Calculated properties

1. tetragonal AgInGeSe4 (I-4): r2SCAN with spin–orbit coupling undoped Seebeck coefficient (900 K) -629 μV/K
2. orthorhombic Er3Cu4Si4 (Immm): DFT (r2SCAN) plasma energy 3.2 eV, root mean square Fermi speed 0.56 ×10⁶ m/s, states of both spins at Fermi level 0.21 per eV per atom, electron phonon coupling lambda 0.18, transport electron phonon coupling 0.19, phonon energy below which half of the transport coupling lies 16 meV
3. orthorhombic CdBe2Se3 (Fdd2), at 300 K: DFT (r2SCAN) lattice thermal conductivity within one 100 nm grain (a) 3.0 W/(m K), lattice thermal conductivity within one 100 nm grain (b) 2.2 W/(m K), lattice thermal conductivity within one 100 nm grain (c) 2.6 W/(m K)
4. B20 PtAl, at 600 K: DFT (r2SCAN) median free path (heat carriers) 16 nm, median speed (heat carriers) 2.1 km/s, median lifetime (heat carriers) 7.9 ps
5. tetragonal palladium monoxide (P42/mmc), at 300 K: DFT (r2SCAN) cubic forces at classical thermal displacements percent of harmonic 14, four phonon percent of heat carrying phonons scattering 9, tunnelling percent of conductivity 0.00
6. nowackiite (Cu6Zn3As4S12): DFT (r2SCAN) band edge's slope at 300 K (conduction edge at a fixed lattice) -0.37 meV/K, band edge's zero point shift (conduction edge at a fixed lattice) -65 meV, band edge's shift at 300 K (conduction edge at a fixed lattice) -138 meV
7. rhombohedral In3Te4 (R-3m), inner-shell 3d electrons of Te atoms, reference: NiTe2, in space group 164: DFT (r2SCAN) binding energy from the Fermi level 572.22 eV, binding energy shift -0.40 eV, initial state part of the shift -0.74 eV, screening part of the shift 0.34 eV
8. trigonal caesium aluminium molybdate (CsAlMo2O8) (P-3m1): DFT (r2SCAN) (remark: has imaginary modes) most imaginary phonon frequency -37 cm-1, highest phonon frequency 1026 cm-1
9. Ag4TeO5 (I4/m): DFT (r2SCAN) (remark: without LO-TO splitting) highest zone-center phonon 684 cm⁻¹
10. cubic perovskite RbUO3: r2SCAN+U rms displacement along one axis at 0 K (Rb) 0.045 Å, rms displacement along one axis at 0 K (U) 0.024 Å, rms displacement along one axis at 0 K (O) 0.064 Å
11. cubic RhAsSe (P213): DFT (r2SCAN) (remark: signs depend on the cell's orientation) piezoelectric stress coefficient (e14) 0.16 C/m²
12. orthorhombic BaTe2O6 (Cmcm): DFT (r2SCAN) (remark: without LO-TO splitting) highest zone-center phonon 800 cm⁻¹